{"formula": "V2CoPd6", "sg": "#69", "xc": "r2SCAN+SOC", "orbital moment per V atom (M ∥ c) [μ_B]": 0.017, "mL(V) with spins along the a direction [μ_B]": 0.016, "mL(Co) with spins along the a direction [μ_B]": 0.069}